DFT results

Task: estimate the r2SCAN result for intermetallic TiWMoMn (space group F-43m, No. 216).
Answer: electrons per atom (filled shells, Ti 3d) 2.9, band centre from the Fermi level (filled shells, Ti 3d) -1.80 eV, electrons per atom (filled shells, W 5d) 4.9, band centre from the Fermi level (filled shells, W 5d) -2.64 eV, electrons per atom (filled shells, Mo 4d) 5.5 and band centre from the Fermi level (filled shells, Mo 4d) -2.33 eV

Q: What does r2SCAN+U give for Ba2LaFeO6 (space group Fm-3m)?
A: The electrons per atom (filled shells, Ba 5p) is 5.9, the band centre from the valence band top (filled shells, Ba 5p) is -10.89 eV, the electrons per atom (filled shells, La 5d) is 1.4, the band centre from the valence band top (filled shells, La 5d) is -2.51 eV, the electrons per atom (filled shells, La 4f) is 0.3 and the band centre from the valence band top (filled shells, La 4f) is -1.46 eV.

Task: estimate the r2SCAN+rVV10 result for C5H9N2O8Tm (space group C222_1, No. 20).
Answer: electrons per atom (filled shells, N 2p) 4.1, band centre from the valence band top (filled shells, N 2p) -5.19 eV, electrons per atom (filled shells, H 1s) 0.7, band centre from the valence band top (filled shells, H 1s) -5.93 eV, electrons per atom (filled shells, Tm 5d) 1.2 and band centre from the valence band top (filled shells, Tm 5d) -4.03 eV

Q: What does r2SCAN give for intermetallic SrCu4Ga6 (space group P-6m2, No. 187)?
A: The electrons per atom (filled shells, Cu 3d) is 9.7, the band centre from the Fermi level (filled shells, Cu 3d) is -3.72 eV, the electrons per atom (filled shells, Ga 4s) is 1.3, the band centre from the Fermi level (filled shells, Ga 4s) is -6.32 eV, the electrons per atom (filled shells, Ga 4p) is 2.3 and the band centre from the Fermi level (filled shells, Ga 4p) is -3.88 eV.

Q: What does r2SCAN give for Sc4ZnAl3 (space group R-3m)?
A: The electrons per atom (filled shells, Sc 3d) is 2.0, the band centre from the Fermi level (filled shells, Sc 3d) is -1.72 eV, the electrons per atom (filled shells, Zn 3d) is 9.9, the band centre from the Fermi level (filled shells, Zn 3d) is -7.32 eV, the electrons per atom (filled shells, Al 3p) is 2.5 and the band centre from the Fermi level (filled shells, Al 3p) is -2.51 eV.

Task: estimate the r2SCAN result for Zr3RhPd2Zn3 (space group P-62m).
Answer: electrons per atom (filled shells, Zr 4d) 3.2, band centre from the Fermi level (filled shells, Zr 4d) -2.28 eV, electrons per atom (filled shells, Rh 4d) 8.6, band centre from the Fermi level (filled shells, Rh 4d) -2.65 eV, electrons per atom (filled shells, Pd 4d) 9.2 and band centre from the Fermi level (filled shells, Pd 4d) -3.97 eV

Task: estimate the r2SCAN+U result for the yttrium manganese aluminum oxide YMnAlO5 (space group Pbam, No. 55).
Answer: electrons per atom (filled shells, O 2p) 5.0 and band centre from the valence band top (filled shells, O 2p) -2.48 eV

Q: What does r2SCAN give for Ce2Rh2Ga (space group C2/c)?
A: The electrons per atom (filled shells, Ce 5d) is 2.2, the band centre from the Fermi level (filled shells, Ce 5d) is -2.47 eV, the electrons per atom (filled shells, Ce 4f) is 1.1, the band centre from the Fermi level (filled shells, Ce 4f) is -0.67 eV, the electrons per atom (filled shells, Rh 4d) is 8.3 and the band centre from the Fermi level (filled shells, Rh 4d) is -2.72 eV.

Q: What does r2SCAN give for intermetallic Zr2TiGa (space group P4/mmm, No. 123)?
A: The electrons per atom (filled shells, Ga 4p) is 2.6 and the band centre from the Fermi level (filled shells, Ga 4p) is -2.23 eV.

Q: What does r2SCAN give for SrAu9Sn2 (space group R-3m)?
A: The electrons per atom (filled shells, Au 5d) is 9.8, the band centre from the Fermi level (filled shells, Au 5d) is -4.53 eV, the electrons per atom (filled shells, Sn 5s) is 1.8, the band centre from the Fermi level (filled shells, Sn 5s) is -6.56 eV, the electrons per atom (filled shells, Sn 5p) is 2.6 and the band centre from the Fermi level (filled shells, Sn 5p) is -3.34 eV.

Task: estimate the r2SCAN result for intermetallic ScMgGaAl (space group Pmmm, No. 47).
Answer: electrons per atom (filled shells, Al 3p) 2.5 and band centre from the Fermi level (filled shells, Al 3p) -2.84 eV

Q: What does r2SCAN give for La4GeSi (space group Pmmn)?
A: The electrons per atom (filled shells, Ge 4p) is 2.9, the band centre from the Fermi level (filled shells, Ge 4p) is -1.89 eV, the electrons per atom (filled shells, Si 3p) is 2.8 and the band centre from the Fermi level (filled shells, Si 3p) is -1.96 eV.

Task: estimate the r2SCAN+rVV10 result for the platinum bismuth telluride PtBi3Te (space group P2_1/m, No. 11).
Answer: electrons per atom (filled shells, Te 5s) 1.9, band centre from the Fermi level (filled shells, Te 5s) -10.98 eV, electrons per atom (filled shells, Te 5p) 4.3 and band centre from the Fermi level (filled shells, Te 5p) -2.50 eV

Q: What does r2SCAN+rVV10 give for BrCl5Pb (space group C2/c, No. 15)?
A: The electrons per atom (filled shells, Pb 6s) is 1.3, the band centre from the valence band top (filled shells, Pb 6s) is -8.83 eV, the electrons per atom (filled shells, Pb 6p) is 1.5, the electrons per atom (filled shells, Br 4p) is 4.9, the band centre from the valence band top (filled shells, Br 4p) is -1.80 eV and the electrons per atom (filled shells, Cl 3p) is 5.3.

Q: What does r2SCAN+rVV10 give for Pt2BiTe (space group P-3m1)?
A: The electrons per atom (filled shells, Te 5s) is 1.9, the band centre from the Fermi level (filled shells, Te 5s) is -11.64 eV, the electrons per atom (filled shells, Te 5p) is 4.1 and the band centre from the Fermi level (filled shells, Te 5p) is -3.36 eV.

Q: What does r2SCAN give for the scandium indium oxide Sc3InO (space group Cmcm, No. 63)?
A: The electrons per atom (filled shells, Sc 3d) is 1.8, the band centre from the Fermi level (filled shells, Sc 3d) is -1.72 eV, the electrons per atom (filled shells, In 5s) is 1.2, the band centre from the Fermi level (filled shells, In 5s) is -6.00 eV, the electrons per atom (filled shells, In 5p) is 2.7 and the band centre from the Fermi level (filled shells, In 5p) is -2.01 eV.

Q: What does r2SCAN+rVV10 give for Ga2PbS2Se2 (space group Cccm, No. 66)?
A: The electrons per atom (filled shells, Se 4p) is 4.5, the band centre from the valence band top (filled shells, Se 4p) is -1.93 eV, the electrons per atom (filled shells, S 3p) is 4.6 and the band centre from the valence band top (filled shells, S 3p) is -2.13 eV.

Task: estimate the r2SCAN result for Ca5In6 (space group Immm).
Answer: electrons per atom (filled shells, In 5s) 1.5, band centre from the Fermi level (filled shells, In 5s) -5.21 eV, electrons per atom (filled shells, In 5p) 2.6 and band centre from the Fermi level (filled shells, In 5p) -1.68 eV

Task: estimate the r2SCAN result for intermetallic ZrRuIrGa (space group F-43m, No. 216).
Answer: electrons per atom (filled shells, Ga 4s) 1.1, band centre from the Fermi level (filled shells, Ga 4s) -7.88 eV, electrons per atom (filled shells, Ga 4p) 2.3 and band centre from the Fermi level (filled shells, Ga 4p) -4.28 eV

Task: estimate the r2SCAN result for intermetallic Mg3PdGa3 (space group C2/m, No. 12).
Answer: electrons per atom (filled shells, Pd 4d) 9.4, band centre from the Fermi level (filled shells, Pd 4d) -3.70 eV, electrons per atom (filled shells, Ga 4s) 1.4, band centre from the Fermi level (filled shells, Ga 4s) -6.42 eV, electrons per atom (filled shells, Ga 4p) 2.8 and band centre from the Fermi level (filled shells, Ga 4p) -3.13 eV

Q: What does r2SCAN give for the magnesium ruthenium silicide MgRuSi2 (space group Cmcm, No. 63)?
A: The electrons per atom (filled shells, Ru 4d) is 7.7, the band centre from the Fermi level (filled shells, Ru 4d) is -3.52 eV, the electrons per atom (filled shells, Si 3p) is 3.0 and the band centre from the Fermi level (filled shells, Si 3p) is -4.52 eV.

Task: estimate the r2SCAN result for GdMo2Al4 (space group I4/mmm).
Answer: electrons per atom (filled shells, Al 3p) 2.1 and band centre from the Fermi level (filled shells, Al 3p) -3.14 eV

Task: estimate the r2SCAN+rVV10 result for AsF10H2Tl (space group P2_1/c, No. 14).
Answer: electrons per atom (filled shells, Tl 6s) 0.6, band centre from the valence band top (filled shells, Tl 6s) -4.88 eV, electrons per atom (filled shells, Tl 6p) 0.5, band centre from the valence band top (filled shells, Tl 6p) -3.00 eV, electrons per atom (filled shells, As 4s) 0.6 and band centre from the valence band top (filled shells, As 4s) -8.78 eV

Q: What does r2SCAN+rVV10 give for the thallium yttrium indium sulfide Tl4Y3InS8 (space group R-3m, No. 166)?
A: The electrons per atom (filled shells, In 5p) is 1.5, the electrons per atom (filled shells, S 3p) is 4.7 and the band centre from the valence band top (filled shells, S 3p) is -2.59 eV.

Q: What does r2SCAN+rVV10 give for C16H32CoN2O16P4 (space group P-1)?
A: The electrons per atom (filled shells, C 2p) is 2.9, the band centre from the valence band top (filled shells, C 2p) is -5.26 eV, the electrons per atom (filled shells, P 3p) is 1.1, the band centre from the valence band top (filled shells, P 3p) is -7.32 eV, the electrons per atom (filled shells, O 2p) is 4.9 and the band centre from the valence band top (filled shells, O 2p) is -5.17 eV.

Task: estimate the r2SCAN result for K2Tl4O7 (space group P-31m).
Answer: electrons per atom (filled shells, O 2p) 5.0 and band centre from the valence band top (filled shells, O 2p) -1.67 eV

Q: What does r2SCAN+U give for Li3MnV(PO4)3 (space group P-1)?
A: The electrons per atom (filled shells, O 2p) is 5.1 and the band centre from the valence band top (filled shells, O 2p) is -4.07 eV.

Task: estimate the r2SCAN+rVV10 result for C18H14N2O4 (space group P-1).
Answer: electrons per atom (filled shells, C 2p) 2.7, band centre from the valence band top (filled shells, C 2p) -4.46 eV, electrons per atom (filled shells, H 1s) 0.7, band centre from the valence band top (filled shells, H 1s) -5.54 eV, electrons per atom (filled shells, O 2p) 4.7 and band centre from the valence band top (filled shells, O 2p) -2.95 eV

Task: estimate the r2SCAN+rVV10 result for the cadmium beryllium telluride CdBeTe2 (space group Pmn2_1, No. 31).
Answer: electrons per atom (filled shells, Cd 4d) 10, band centre from the valence band top (filled shells, Cd 4d) -8.64 eV, electrons per atom (filled shells, Te 5s) 1.6, band centre from the valence band top (filled shells, Te 5s) -11.25 eV, electrons per atom (filled shells, Te 5p) 4.6 and band centre from the valence band top (filled shells, Te 5p) -2.60 eV

Task: estimate the r2SCAN+U result for the calcium nickel oxide CaNi2O4 (space group Cmcm, No. 63).
Answer: electrons per atom (filled shells, Ni 3d) 8.1, band centre from the Fermi level (filled shells, Ni 3d) -3.68 eV, electrons per atom (filled shells, O 2p) 5.1 and band centre from the Fermi level (filled shells, O 2p) -3.10 eV

Q: What does r2SCAN+rVV10 give for C3H16Cd2N2O14S3 (space group P-1, No. 2)?
A: The electrons per atom (filled shells, C 2p) is 3.0, the band centre from the valence band top (filled shells, C 2p) is -4.48 eV, the electrons per atom (filled shells, S 3p) is 1.2, the band centre from the valence band top (filled shells, S 3p) is -5.83 eV, the electrons per atom (filled shells, O 2p) is 5.0 and the band centre from the valence band top (filled shells, O 2p) is -2.81 eV.

Task: estimate the r2SCAN result for the molybdenum cobalt germanide MoCoGe (space group Pnma, No. 62).
Answer: electrons per atom (filled shells, Ge 4p) 3.0 and band centre from the Fermi level (filled shells, Ge 4p) -4.39 eV